Q: What does HSE06 give for Cd substituting for Al in corundum (alumina) (charge +1, spin 1, about C3 symmetry, nucleus: Al with 6 O at 1.82 to 1.96 Å, 1.9 Å from the atom with the most spin, mean of 3 alike) (remark: the isotropic part lacks core polarization)?
A: The principal ²⁷Al hyperfine value (smallest in size) is -5.76 MHz, the principal ²⁷Al hyperfine value (middle in size) is -6.16 MHz and the principal ²⁷Al hyperfine value (largest in size) is -6.74 MHz.

Q: What does HSE06 give for a complex of Li substituting for Al and Zn substituting for Al in aluminum nitride (AlN) (charge 0, spin 3/2, about Cs symmetry, nucleus: Al with 4 N at 1.87 to 1.89 Å, 1.89 Å from the atom with the most spin, mean of 2 alike, the higher in isotropic coupling's size of 2 such) (remark: the isotropic part lacks core polarization)?
A: The principal ²⁷Al hyperfine value (smallest in size) is -8.48 MHz, the principal ²⁷Al hyperfine value (middle in size) is -9.53 MHz and the principal ²⁷Al hyperfine value (largest in size) is -9.70 MHz.